formula & symmetry & case & method & remark & result & experiment \\
\hline
Sb2S3 & C2/m & sheet, 2 layers & SCAN & - & calculated minimum vertical band gap 1.251 eV & bulk Sb2S3 (Pnma): smallest direct gap 1.72 eV (single crystal, direct, optical absorption) \\
Cd2SnO4 & Pbam & (010) surface, 5.0 Å film & LDA & - & E$_{vac}$ − E$_{CBM}$ 5.12 eV & - \\
Mg$_2$Cd$_2$Se$_3$S & #8 & - & PBE+D3(BJ) & doubtful: it includes the strain energy of another functional's geometry & mixing energy relative to MgCdS$_2$ and MgCdSe$_2$ in the P3m1 structure 9.413 meV per atom & - \\
InCu$_3$O$_2$ & #166 & point defect $\mathrm{N_{O}}$, sublattice concentration 1/8 & PBEsol & - & lattice constant a 5.715 Å; c lattice constant 9.669 Å; mean distance between the dopant and its 3 nearest neighbours 1.816 Å; ΔV$_{atom}$/V$_{atom}$ -1.573 % & - \\
WMoSe$_2$Te$_2$ & #187 & point defect $\mathrm{P_{Se}}$, sublattice concentration 1/8 & rev-vdW-DF2 & - & substitutional energy 0.98 eV & - \\
TaNbAsP & Imm2 & (010) surface, 5.1 Å film & MACE-MPA-0 (machine-learned potential) & - & specific surface energy 2.19 J/m² & - \\
HfNi & - & (010)-cut slab, t ≈ 15 Å, outermost Hf atoms replaced with Zr & PBEsol & - & work function φ 3.65 eV & - \\
LiAlS$_2$ & #5 & - & PBE+D3(BJ) & - & relative permittivity ε$_r$ (electronic contribution, averaged over directions) 4.799 & - \\
Sn$_2$Si$_3$C$_4$Ge & #156 & neutral point defect $\mathrm{V_{C}}$ (next to 3 Si and 1 Sn), 40-atom cell, chemical potentials of the pure elements & PET-MAD-S 1.6 (machine-learned potential) & - & E$_{form}$ 1.94 eV & - \\
Al$_2$GaAs$_3$ & #9 & - & GFN1-xTB (tight binding) & - & Hill shear modulus 28.54 GPa; VRH Young's modulus 74.46 GPa; maximum phonon frequency at Γ (simulation cell) 335.9 cm-1; Poisson's ratio (Voigt–Reuss–Hill average) 0.305; Vickers hardness (empirical model) 4.309 GPa; aggregate compressional wave velocity V$_P$ 4.859 km/s & - \\
Sb$_2$SeTe$_2$ & #1 & neutral point defect $\mathrm{V_{Se}}$ (6-fold site), 30-atom cell, chemical potentials of the pure elements & PBE+D3(BJ) & - & E$_{form}$ 1.93 eV & - \\
SnZnSe$_2$ & #160 & two-dimensional structure, thickness of 3 layers & PBE+D3(BJ) & doubtful & E$_{vac}$ − E$_{VBM}$ 4.01 eV & - \\
AlB$_3$P$_4$ & - & two-dimensional structure & PET-OMAD-S+D3(BJ) (machine-learned potential) & doubtful: the cell and its end members may not have kept one structure & mixing enthalpy ΔH$_{mix}$ with respect to BP and AlP in the same 2D structure 193.8 meV per atom & - \\
CuPt-ordered In$_{0.5}$Ga$_{0.5}$Sb & - & (11$\bar{2}$0) surface plane, t$_{film}$ = 11.4 Å & HSE06+D3(BJ)-ATM & - & E$_{vac}$ − E$_{CBM}$ 3.87 eV & - \\
Cu$_3$TaSe$_3$S & #160 & - & HSE06 & doubtful: it includes the strain energy of another functional's geometry & mixing energy relative to Cu$_3$TaS$_4$ and Cu$_3$TaSe$_4$ in the P$\bar{4}$3m structure -2.049 meV per atom & - \\
CuIn$_4$ & #68 & (110) surface plane, t$_{film}$ = 5.5 Å & LDA & doubtful & mean density of states in a window of roughly ±0.2 eV centred on E$_F$ 0.540 states/eV per atom & - \\